Calculated properties

PBEsol ΔSCF on r2SCAN geometries run on monoclinic zirconia in P2_1/c, No. 14, Nb_Zr–Sr_Zr center, charge -1, atom: Nb with 7 O at 1.84 to 2.26 Å, part of the defect (remark: such values missed their lab check, which had only other elements) finished: Nb 3d BE shift referenced to the niobium-on-zirconium defect with charge +1 = -0.49 eV